Calculated properties

| formula | space group | theory | result |
|---|---|---|---|
| WReCo2P2 | Pmn2_1 | SevenNet-l3i5 (machine-learned potential) | shear modulus (Hill average) 61.45 GPa; Young's modulus (Hill average) 170.6 GPa |
| CoNiCu | Imm2 | PET-OMat-S (machine-learned potential) | shear modulus (Hill average) 75.12 GPa; Young's modulus (Hill average) 197.8 GPa; Poisson's ratio (Hill average) 0.316; longitudinal speed of sound in a polycrystal 5.571 km/s; transverse speed of sound in a polycrystal 2.887 km/s; elastic Debye temperature 431.0 K |
| Sn2SiGeO8 | Immm | MACE-MPA-0 (machine-learned potential) | shear modulus (Hill average) 113.0 GPa; Young's modulus (Hill average) 286.3 GPa; highest zone-centre vibration of the computed cell 777.2 cm⁻¹; energy of mixing from SnGeO4 and SnSiO4 in the Cmmm structure 2.443 meV/atom |
| InGa5Al2P6Sb2 | Pm | MACE-MPA-0+D3(BJ) (machine-learned potential) | shear modulus (Hill average) 28.16 GPa; Young's modulus (Hill average) 74.71 GPa; highest zone-centre vibration of the computed cell 425.1 cm⁻¹; energy of mixing from In3AlP3Sb and Ga3AlP3Sb in the R3m structure 22.63 meV/atom; Poisson's ratio (Hill average) 0.327; Vickers hardness (empirical estimate) 4.252 GPa |